First-principles data

Compound, Symmetry, System, Method, Remark, Isotropic ²⁷Al HFCC [MHz], b(²⁷Al) = (A∥ − A_iso)/2 [MHz]
wurtzite aluminum nitride, "P63mc, no. 186", "N_i–Si_Al, charge +1, spin 1/2, about Cs symmetry, nucleus: Al with 5 N at 1.90 to 2.17 Å, 2.17 Å from the atom with the most spin", PBEsol on HSE06 geometries, the isotropic part lacks core polarization, -6.17, 0.45